Computed values

According to PBE, Mg(IO3)2 (magnesium iodate) (space group P21) has a net spin moment of 0.00 Bohr magnetons per atom.
At the HSE06 level, TlPbO2Cl (space group P21/m) shows a theoretical minimum direct energy gap of 2.35 eV, a density of 6.65 g/cc and a decomposition energy (negative if stable) of 28 meV/atom.
According to r2SCAN, TlTaSe3 (space group Pnma) has a density of 7.75 g/cc, a decomposition energy (negative if stable) of -7 meV/atom and an E_coh per atom of 4.30 eV per atom.
According to HSE06, MgBaSi (space group P4/nmm) has a theoretical band gap Eg of 0.00 eV.
According to r2SCAN+U, Mn2Cr(PO4)2 (space group P21/c) has a net spin moment of 0.00 Bohr magnetons per atom.
At the r2SCAN+rVV10 level, NaHoF4 (sodium holmium fluoride) (space group P4/nbm) shows an atomic volume of 12.7 Å³ per atom.
According to PBE, MnPO4 (space group Cmcm) has a density of 3.70 g/cc, a decomposition energy (negative if stable) of 13 meV/atom, an E_coh per atom of 5.26 eV per atom and a DOS at EF of 0.10 per eV per atom. Experimentally, MnPO4 (purpurite, Pnma) has a density of 3.4 g/cm³.
At the r2SCAN level, TaTl3Te4 (space group I-43m) shows a net spin moment of 0.00 Bohr magnetons per atom.
According to HSE06, Cs2PbHgTe4 (space group I-42m) has a theoretical minimum direct energy gap of 1.14 eV.
At the r2SCAN level, L12 GaPt3 (space group Pm-3m) shows a modulus of rigidity of 87 GPa and a modulus of elasticity in tension of 234 GPa.
At the r2SCAN level, OsAsTe (space group P21) shows an E_form of -0.19 eV per atom.
According to r2SCAN+U+rVV10, FeNbCl6 (space group P-1) (remark: the magnetic order is undecided) has a largest atom-resolved magnetic moment of 3.57 μB, a saturation magnetisation μ_0M_s of 0.19 T and a ferromagnetic stabilization energy relative to the lowest competing magnetic order of 1 meV per magnetic atom.
At the PBE level, HfB12 (hafnium dodecaboride) (space group Fm-3m) shows an atomic volume of 7.8 Å³ per atom.
At the HSE06 level, Li2BeN4H8 (space group C2) shows a net spin moment of 0.00 Bohr magnetons per atom.
According to r2SCAN, HfUSc2N4 (space group I4/mmm) has a modulus of rigidity of 145 GPa and a modulus of elasticity in tension of 356 GPa.
According to HSE06, IrSbP (space group P21/c) has a theoretical band gap Eg of 1.45 eV.
According to PBE, NiMg2Ge (space group I4/mmm) has a density of 4.61 g/cc, a decomposition energy (negative if stable) of 226 meV/atom, an E_coh per atom of 2.97 eV per atom and a DOS at EF of 0.41 per eV per atom.
According to r2SCAN+rVV10, Lu2K2GeSe5 (space group R3m) has an atomic volume of 26.6 Å³ per atom.
According to r2SCAN, U6C5As3 (space group C2/m) has a largest atom-resolved magnetic moment of 1.96 μB, a saturation magnetisation μ_0M_s of 0.20 T, a magnitude of the spin polarization at the Fermi level of 19 % and a ferromagnetic stabilization energy relative to the lowest competing magnetic order of -19 meV per magnetic atom.
According to r2SCAN+rVV10, ZnCl2O8 (space group R-3) has an E_form of -0.28 eV per atom. In experiments on ZnCl2O8 (phase not stated), the formation enthalpy is -247.86 kJ/mol (298 K, solution calorimetry).
According to r2SCAN+rVV10, IrSCl (space group P21/m) has an atomic volume of 19.4 Å³ per atom.
According to r2SCAN+U, KCaMoF5 (space group Pmmm) has a net spin moment of 0.00 Bohr magnetons per atom.
At the r2SCAN+rVV10 level, ScCsFr2Cl6 (space group P21/c) shows a net spin moment of 0.00 Bohr magnetons per atom.
According to r2SCAN, RhVO4 (rhodium vanadate) (space group Cmm2) has a theoretical band gap Eg of 0.00 eV.